First-principles data

formula  space group  case  method  result
InP (indium phosphide)  F4̄3m  indium recoil atom, 144-atom simulation box at 0 K, individual trajectory at recoil energy 15.7 eV, 4 bonded P neighbours, impulse along [0.27 -0.77 1] at 48° to the direction towards one of them, In atom 4.0 Å forward along the recoil axis and 1.0 Å off it  r2SCAN molecular dynamics  distance of the struck atom from its site (at 73.48 fs) 2.88 Å; distance of the struck atom from its site (at 113.64 fs) 3.46 Å; distance of the struck atom from its site (at 169.66 fs) 3.99 Å; distance of the struck atom from its site (at 247.92 fs) 4.37 Å; distance of the struck atom from its site (at 373.36 fs) 4.26 Å; distance of the struck atom from its site (at 561.2 fs) 5.09 Å
AlSb (aluminum antimonide)  F4̄3m  aluminum recoil atom, 144-atom simulation box at 0 K, individual trajectory at recoil energy 9.95 eV, 4 bonded Sb neighbours, impulse along [0.27 -0.77 1] at 48° to the direction towards one of them, Al atom 4.2 Å forward along the recoil axis and 1.1 Å off it  r2SCAN molecular dynamics  distance of the struck atom from its site (at 405.86 fs) 4.59 Å; distance of the struck atom from its site (at 610.39 fs) 4.92 Å
Si2N2O  -  recoiling N atom, sinoite structure, axes c < b < a, bonded to 3 Si, 200-atom cell at 0 K, kicked about 3° off [001], 63° from pointing at a bonded neighbour, on a line that passes 0.2 Å from the N atom 4.8 Å ahead, one trajectory after a recoil of 61.6 eV  r2SCAN molecular dynamics  distance of the struck atom from its site (at 25.85 fs) 2.13 Å; distance of the struck atom from its site (at 39.23 fs) 2.55 Å; distance of the struck atom from its site (at 57.89 fs) 3.10 Å; distance of the struck atom from its site (at 87.37 fs) 3.56 Å; distance of the struck atom from its site (at 129.7 fs) 3.49 Å; distance of the struck atom from its site (at 195.41 fs) 3.20 Å
GaSb (gallium antimonide)  F4̄3m  antimony recoil atom, 144-atom simulation box at 0 K, individual trajectory at recoil energy 17.2 eV, 4 bonded Ga neighbours, impulse along [-0.08 -1 -0.75] at 33° to the direction towards one of them, Sb atom 4.3 Å forward along the recoil axis and 0.7 Å off it  r2SCAN molecular dynamics  distance of the struck atom from its site (at 862.58 fs) 2.21 Å